Computed values

Compound & Case & Theory & Remark & Maximum pinhole diameter after loss of the most weakly bound molecule [Å] & Surface coverage θ from the molecules' van der Waals radii & Diameter of the largest opening between the molecules [Å] & Average layer height above the surface, taken at the molecules' uppermost atoms [Å] \\
\hline
TiC (100), bare & full inhibitor layer of butanethiol (bound by BuSH → C4H9S* + H*), 1.21 nm² cell, 2.5 molecules per nm² & r2SCAN+rVV10 & - & 4.6 & 0.79 & 2.4 & 5.2 \\
hydroxylated m-ZrO2(-111) with 4.5 × 10¹⁴ bridging OH/cm² & full inhibitor layer of pyridine (bound by pyridine → pyridine*), 1.33 nm² cell, 3.8 molecules per nm² & r2SCAN+rVV10 & this layer may not form & 3.4 & 0.78 & 2.4 & 4.9 \\
TiN (100), bare & full inhibitor layer of HCOOH (bound by HCOOH → CHO2* + ½ H2), 1.78 nm² cell, 5.6 molecules per nm² & r2SCAN+rVV10 & its electronic state is in doubt & 2.9 & 0.81 & 1.7 & 3.7 \\
amorphous SiO2 surface with a Si-CH3 density of 4.1 nm⁻² & full inhibitor layer of aniline (bound by aniline → C6H6N* + H*, opening a bond of the surface), 1.45 nm² cell, 2.8 molecules per nm² & r2SCAN+rVV10 & one patch of a glass that a learned potential made; sensitive to the site; the slab may have a lower form; this layer may not form & 4.7 & 0.73 & 4.7 & 4.1 \\
amorphous Si3N4 with 4.3 NH2 and 4.3 NH per nm² & full inhibitor layer of 1,2-ethanedithiol (bound by ethanedithiol + NH2* → C2H5S2* + NH3), 1.16 nm² cell, 3.4 molecules per nm² & r2SCAN+rVV10 & one patch of a glass that a learned potential made; the slab has a lower form; this layer may not form & 3.9 & 0.87 & 2.4 & 3.2 \\
amorphous WO3 with 4.1 OH per nm² (a model of tungsten's native oxide) & full inhibitor layer of ethanol (bound by EtOH + OH* → C2H5O* + H2O), 1.46 nm² cell, 3.4 molecules per nm² & r2SCAN+rVV10 & another form might fill its gaps; one patch of a glass that a learned potential made; this layer may not form & 6.2 & 0.58 & 5.7 & 2.0 \\
bare Cu(111) & full inhibitor layer of HCOOH (bound by HCOOH → CHO2* + ½ H2), 1.48 nm² cell, 6.7 molecules per nm² & r2SCAN+rVV10 & - & 3.0 & 0.92 & 0.9 & 3.6 \\
pristine Ru(0001) & full inhibitor layer of butyl(dimethylamino)dimethylsilane (bound by SiMe2(nBu)(NMe2) → SiC8H20N* + ½ H2), 1.57 nm² cell, 1.9 molecules per nm² & r2SCAN+rVV10 & - & 4.4 & 0.91 & 1.8 & 7.3 \\
amorphous HfO2 with 6.7 OH per nm² & full inhibitor layer of CF3COOH (bound by CF3COOH + OH* → C2O2F3* + H2O), 1.19 nm² cell, 4.2 molecules per nm² & r2SCAN+rVV10 & one patch of a glass that a learned potential made & 3.4 & 0.78 & 2.4 & 2.5 \\
dimerized Si(100)-(2×1) surface saturated with one H atom per dimer atom & full inhibitor layer of acetylacetone (enol) (bound by Hacac + H* → C5H7O2* + H2), 1.18 nm² cell, 3.4 molecules per nm² & r2SCAN+rVV10 & this layer may not form & 3.8 & 0.88 & 1.8 & 5.5 \\
pristine W(110) & full inhibitor layer of hexanethiol (bound by HexSH → C6H13S* + ½ H2), 1.48 nm² cell, 6.1 molecules per nm² & r2SCAN+rVV10 & - & 3.1 & 0.99 & 0.3 & 10.6 \\
pristine Pt(111) & full inhibitor layer of aniline (bound by aniline → aniline*), 1.67 nm² cell, 1.8 molecules per nm² & r2SCAN+rVV10 & - & 7.7 & 0.71 & 2.5 & 2.9 \\
pristine Mo(110) & full inhibitor layer of 1,2,4-triazole (bound by triazole → C2H3N3*), 1.54 nm² cell, 2.6 molecules per nm² & r2SCAN+rVV10 & - & 5.6 & 0.70 & 2.4 & 2.8 \\
amorphous MoO3 with 4.1 OH per nm² (a model of molybdenum's native oxide) & full inhibitor layer of aniline (bound by aniline + OH* → C6H6N* + H2O), 1.46 nm² cell, 2.7 molecules per nm² & r2SCAN+rVV10 & one patch of a glass that a learned potential made; this layer may not form & 5.6 & 0.70 & 3.8 & 3.8 \\
amorphous Al2O3 with 7.2×10¹⁴ OH/cm² & full inhibitor layer of pyrrole (bound by pyrrole + OH* → C4H4N* + H2O), 1.11 nm² cell, 2.7 molecules per nm² & r2SCAN+rVV10 & one patch of a glass that a learned potential made; sensitive to the site; the slab has a lower form; this layer may not form & 5.8 & 0.63 & 4.7 & 2.5 \\
amorphous Ta2O5 with 4.7×10¹⁴ OH/cm² & full inhibitor layer of pyridine (bound by pyridine → pyridine*), 1.27 nm² cell, 1.6 molecules per nm² & r2SCAN+rVV10 & one more molecule would fit; one patch of a glass that a learned potential made; the slab has a lower form & 9.5 & 0.41 & 5.4 & 2.5 \\
bare (001) face of TiSi2 in the C54 structure (Strukturbericht notation) & full inhibitor layer of acetic acid (bound by AcOH → C2H3O2* + H*), 1.57 nm² cell, 3.2 molecules per nm² & r2SCAN+rVV10 & the slab has a lower form & 4.4 & 0.72 & 2.6 & 3.8 \\
bare Si-Co-Si-terminated CoSi2(111) surface & full inhibitor layer of butanethiol (bound by BuSH → C4H9S* + H*), 1.10 nm² cell, 3.6 molecules per nm² & r2SCAN+rVV10 & - & 3.3 & 0.95 & 1.4 & 5.9 \\